1. orthorhombic HfO2 (Pca21), F_O, O site with 3 Hf ligands, mean bond length 2.10 Å, net spin moment 0 μB when the charge is +1 and 1 μB when it is 0: DFT (r2SCAN) (remark: one charge is never the lowest (negative U); the host itself traps this carrier about as well; this method missed its lab check) transition level ε(+/0) measured from the VBM 4.78 eV, transition level ε(+/0) measured down from the CBM 0.16 eV
2. 4H-SiC, Mo_Si, k configuration on the Si sublattice, M(q = +1) = 1 μ_B, M(q = 0) = 2 μ_B: HISS (remark: this method missed its lab check) transition level ε(+/0) measured from the VBM 1.30 eV, transition level ε(+/0) measured down from the CBM 2.38 eV